DFT results

crystal & symmetry & case & method & remark & result & observed \\
\hline
SnNaSb & P63mc & neutral tin-on-sodium antisite defect, 24-atom supercell, referenced to the pure elements & DFT (r2SCAN) & - & energy of formation 1.9 eV & - \\
Na2Te(110) surface & Fm-3m & 7.8 Å thick & HSE06@PBE & - & computed energy gap 2.6 eV & - \\
Rh3Se8 & R-3 & - & DFT (r2SCAN) & - & DOS near E_F (about ±0.4 eV) 0.278 states/eV per atom & - \\
BN & P-6m2 & neutral vacant boron site (site 1 of 2), B-rich limit, 48-atom supercell & SCAN & doubtful: it includes the strain energy of another functional's geometry & energy of formation 10.2 eV & - \\
In5IrLa & P4/mmm & neutral iridium-on-indium antisite defect (12-fold site), 28-atom supercell, referenced to the pure elements & PET-MAD-S 1.6 (machine-learned potential) & - & energy of formation 0.9 eV & - \\
AlZnSrSi2(11-20) surface & P3m1 & 4.2 Å thick & DFT (PBE) & - & DOS near E_F (about ±0.2 eV) 1.041 states/eV per atom & - \\
WTiSi4 & F222 & neutral vacant titanium site, 36-atom simulation cell & DFT (PBEsol) & - & DOS near E_F (about ±0.4 eV) 0.318 states/eV per atom & - \\
Al2Ga3BP6 & Cm & - & DFT (PBE) & - & bulk modulus B_0 88 GPa & - \\
Hf6ZrSnO16 & Amm2 & - & LAK & - & CBM effective mass 1.09 m_e & - \\
MgAgLiC2O6 & P1 & - & DFT (PBEsol) & - & mixing energy relative to Ag2MgC2O6 and Li2MgC2O6 in the R-3 structure 20.38 meV atom⁻¹ & - \\
monoclinic NbYO4 & - & substitutional zirconium impurity at the niobium site, substituted fraction x = 1/4 & DFT (r2SCAN) & - & computed largest energy gap near the Fermi level 3.901 eV; computed HOMO-LUMO energy gap ΔE_HL 0.000 eV & undoped NbYO4 (C2/c): optical gap 4.3 eV (luminescence excitation spectrum) \\
3R-InCuO2 & - & substitutional titanium impurity at the indium site, substituted fraction x = 1/7 & DFT (PBE) & doubtful & net spin magnetisation per cell 0.332 μ_B; largest local spin magnetic moment μ_spin 0.173 μ_B & - \\
PbCdSSe(11-20) surface & R3m & 6.1 Å thick & DFT (PBEsol) & - & surface energy γ 0.4 J m⁻² & - \\
ordered Sn0.5Ge0.5O2(010) surface & Cmmm & 13.1 Å thick & DFT (PBEsol) & - & CBM depth below vacuum 6.5 eV & - \\
LiGaS2 & P-3m1 & Br substituting for S, 1 in 18 & DFT (PBE) & - & substitution energy E_sub 0.2 eV & - \\
InGa3Te2Se2 & P3m1 & Sb substituting for Te (next to 3 In), 1 in 8 & PBE+D3(BJ) & doubtful: the moment doesn't fit the electron count, so bands are partly filled on this k-mesh & net spin magnetisation per cell 0.554 μ_B; largest local spin magnetic moment μ_spin 0.122 μ_B & - \\
ordered Si0.875Ge0.125 & P-43m & - & DFT (PBEsol) & - & average volume per atom 20 A^3/atom & - \\
Mn2Ti & P63/mmc & - & DFT (PBEsol) & - & DOS near E_F (about ±0.4 eV) 1.293 states/eV per atom & - \\
As3P & R-3m & - & PBE+D3(BJ) & - & mass per unit volume 5.345 g cm⁻³; mean nearest-neighbor separation 2.415 Å; a-axis lattice constant 7.420 Å; cell length c 9.997 Å; mean interatomic distance between arsenic and its 3 nearest neighbouring atoms 2.501 Å; mean interatomic distance between phosphorus and its 3 nearest neighbouring atoms 2.415 Å & - \\
VWTiHfO8 & Pm & - & DFT (PBEsol) & - & mass per unit volume 4.561 g cm⁻³; mean nearest-neighbor separation 1.873 Å; a-axis lattice constant 6.019 Å; b 3.878 Å; cell length c 9.190 Å; lattice angle β of the conventional cell 90.02 degrees & - \\
Ga3PAsSb & P3m1 & substitutional tin impurity at the gallium site (next to 1 P and 3 Sb), 16.7% Sn-doped & DFT (PBEsol) & - & computed HOMO-LUMO energy gap ΔE_HL 0.000 eV & - \\
Si4C3Ge & Amm2 & substitutional phosphorus impurity at the germanium site, substituted fraction x = 1/4 & DFT (r2SCAN) & - & DOS near E_F (about ±0.4 eV) 0.082 states/eV per atom & - \\
In3Sc2YN6(100) surface & C2/m & 14.7 Å thick & DFT (PBEsol) & - & WF 4.3 eV & - \\
Al2WHf3C2 & P3m1 & substitutional silicon impurity at the carbon site (next to 3 Hf and 3 W), substituted fraction x = 1/8 & DFT (PBEsol) & - & DOS near E_F (about ±0.4 eV) 0.338 states/eV per atom & - \\